Computed values

| formula | symmetry | system | method | result |
|---|---|---|---|---|
| Nb8Re | I4/mmm | at 16 GPa | GGA-PBEsol | D(E) averaged from about 0.2 eV below to about 0.2 eV above EF 0.978 states/eV per atom |
| Pb₃Si₅C₆Ge₂ | P3m1, No. 156 | on the lattice of Sn3Si5C6Ge2 | r2SCAN+rVV10 | D(E) averaged from about 0.4 eV below to about 0.4 eV above EF 0.184 states/eV per atom |